Computed values

DFT-PBEsol gives the step running along the [001] direction on the (110) facet of AlRu (space group Pm-3m, #221) (single-height step on vicinal (210) with 6.3 Å wide terraces, no reconstruction, PBEsol lowest-energy edge at midpoint chemical potentials, minimum coordination number 8 at Al, 0.5 extra Al atoms per repeat unit with respect to the bulk and terraces, at the Ru site with coordination number 13 within 3.09 Å) an atomic shift from the bulk-truncated position perpendicular to the vicinal plane (positive toward the vacuum) of 0.05 angstrom, an average change from bulk in the lengths of bonds to neighboring atoms of -0.1 % and a mean energy of the filled d states (EF set to zero) of -2.27 eV.
DFT-PBEsol gives the step running along the [1-10] direction on the (110) facet of WSi2 (C11b structure, unreconstructed, one layer high, from the vicinal (3 3 -2) surface with terraces 11.7 Å wide, third lowest-energy edge termination in PBEsol at midway chemical potentials, whose least coordinated atom is W with 5 neighbours, with 1 fewer Si atom per period than the crystal and its terraces would have, mean over the Si atoms with 8 neighbours within 3.13 Å) an atomic shift from the bulk-truncated position perpendicular to the vicinal plane (positive toward the vacuum) of 0.03 angstrom and an average change from bulk in the lengths of bonds to neighboring atoms of 0.3 %.
DFT-PBEsol gives the step running along the [1-11] direction on the (110) facet of AlNi (space group Pm-3m, #221) (mean for Al atoms coordinated by 10 atoms within 2.98 Å, non-reconstructed (6 5 -1) vicinal with single-height steps separating terraces of width 12.9 Å) an atomic shift from the bulk-truncated position perpendicular to the vicinal plane (positive toward the vacuum) of 0.09 angstrom and an average change from bulk in the lengths of bonds to neighboring atoms of 0.8 %.
DFT-r2SCAN gives the (103) face of MoSi2 (space group I4/mmm, #139) (crystal structure C11b, slab thickness 16.2 Å, surface cell 1×1 (relaxed), layer spacing at the cut 2.00 Å, Mo+Si termination on each side, Mo site 0.10 Å below the top atom) (remark: r2SCAN probably overstates the clean faces' magnetism) a vertical shift from the bulk lattice site (positive towards the vacuum) of -0.09 angstrom, an in-plane shift Δr∥ from the bulk lattice site of 0.01 angstrom, a Bader charge of 0.10 e and a nearest Mo–Si separation of 2.525 angstrom.
DFT-PBEsol predicts that the type A step (close-packed edge, {100}-type riser) between (111) terraces of CoSi2 (fluorite structure, unreconstructed, terrace ending in a whole Si-Co-Si layer, one layer high, from the vicinal (112) surface with terraces 8.7 Å wide, third lowest-energy edge termination in PBEsol at midway chemical potentials, whose least coordinated atom is Co with 4 neighbours, with 1 fewer Si atom per period than the crystal and its terraces would have, mean over the Si atoms with 6 neighbours within 2.76 Å) has an atomic shift from the bulk-truncated position perpendicular to the vicinal plane (positive toward the vacuum) of -0.14 angstrom and an average change from bulk in the lengths of bonds to neighboring atoms of -2.5 %.
DFT-PBEsol predicts that the open ledge with line direction [11-2] on the (111)-oriented surface of NiSi2 (fluorite structure, unreconstructed, terrace ending in a whole Si-Ni-Si layer, one layer high, from the vicinal (132) surface with terraces 7.6 Å wide, second lowest-energy edge termination in PBEsol at midway chemical potentials, whose least coordinated atom is Si with 5 neighbours, with 1 more Si atom per period than the crystal and its terraces would have, for the Ni atom with 6 neighbours within 2.80 Å) has an atomic shift from the bulk-truncated position perpendicular to the vicinal plane (positive toward the vacuum) of -0.14 angstrom, an average change from bulk in the lengths of bonds to neighboring atoms of -1.2 % and a mean energy of the filled d states (EF set to zero) of -2.84 eV.
DFT-PBEsol gives the close-packed B-type step (triangular microfacet) on the (111) surface of Cu (space group Fm-3m, #225) (mean for Cu atoms coordinated by 9 atoms within 3.03 Å, non-reconstructed (221) vicinal with single-height steps separating terraces of width 7.3 Å) an atomic shift from the bulk-truncated position perpendicular to the vicinal plane (positive toward the vacuum) of -0.03 angstrom, an average change from bulk in the lengths of bonds to neighboring atoms of -0.7 % and a mean energy of the filled d states (EF set to zero) of -2.58 eV.
DFT-PBEsol gives the step along [010] on the (100) surface of Ir (space group Fm-3m) (unreconstructed, one layer high, from the vicinal (401) surface with terraces 7.7 Å wide, for the Ir atom with 6 neighbours within 3.25 Å) an atomic shift from the bulk-truncated position perpendicular to the vicinal plane (positive toward the vacuum) of -0.18 angstrom, an average change from bulk in the lengths of bonds to neighboring atoms of -3.4 % and a mean energy of the filled d states (EF set to zero) of -2.73 eV.
DFT-PBEsol predicts that the [01-1]-oriented step edge, as found on vicinal surfaces inclined toward (111), on the (211) face of Mo (space group Im-3m, #229) (unreconstructed monatomic step, vicinal (433) surface, terrace width 6.3 Å, Mo atom with coordination number 8 (cutoff 3.25 Å)) has an atomic shift from the bulk-truncated position perpendicular to the vicinal plane (positive toward the vacuum) of -0.17 angstrom, an average change from bulk in the lengths of bonds to neighboring atoms of -3.2 % and a mean energy of the filled d states (EF set to zero) of -2.20 eV.